First-principles data

Formula, System, Method, Remark, Pseudocubic short-axis length [Å], bpc (apc ≤ bpc ≤ cpc) [Å], Maximum pseudocubic lattice parameter [Å]
"monoclinic (P21/c) HfO2 with La on 6.25% of the cation sites and compensating vacancies on 1.56% of the O sites, with the dopants filling adjacent cation planes in turn, normal to the polar phase's b axis", "stress-free, Hf30La2O63 cell", r2SCAN meta-GGA, not checked against measurements, 5.141, 5.218, 5.308
P21/c monoclinic phase of HfO2 with Mg dopants on 3.12% of cation sites and Mo co-dopants on 3.12%, "cell and ions relaxed to zero stress, single Hf30MgMoO64 SQS cell", DFT (PBEsol), not checked against measurements, 5.089, 5.166, 5.265
"tetragonal P42/nmc phase of HfO2 with 12.5% of its cations replaced by La, one adjacent cation plane after another along the c axis of the polar phase, and 3.12% of its O atoms removed for charge neutrality", "no applied stress or strain, modeled with a Hf28La4O62 cell", HSE06 hybrid DFT, "not checked against measurements; the tetragonal cell is distorted, and is tetragonal only on average", 5.133, 5.181, 5.201
"monoclinic (P21/c) HfO2 with Y on 12.5% of the cation sites and compensating vacancies on 3.12% of the O sites, with the dopants filling adjacent cation planes in turn, normal to the polar phase's b axis", "stress-free, Hf28Y4O62 cell", DFT (PBEsol), -, 5.150, 5.198, 5.285